Simulation summary

r²SCAN run on monoclinic Pt5Ag6 (space group C2/m) finished: average net Bader charge per Pt atom = -0.25 e, average net Bader charge per Ag atom = 0.21 e
r²SCAN run on hexagonal HfCo2Ga3 (space group P6/mmm) finished: average net Bader charge per Hf atom = 1.57 e, average net Bader charge per Co atom = -0.62 e, average net Bader charge per Ga atom = -0.11 e
r²SCAN run on orthorhombic Rb4BaSi3O9 (space group Ama2) finished: average net Bader charge per Rb atom = 0.86 e, average net Bader charge per Ba atom = 1.63 e, average net Bader charge per Si atom = 3.30 e, average net Bader charge per O atom = -1.66 e
r²SCAN+rVV10 run on orthorhombic C8H4ClNO2 (space group Pna2_1) finished: average net Bader charge per C atom = 0.39 e, average net Bader charge per H atom = 0.22 e, average net Bader charge per O atom = -1.19 e, average net Bader charge per N atom = -1.34 e, average net Bader charge per Cl atom = -0.26 e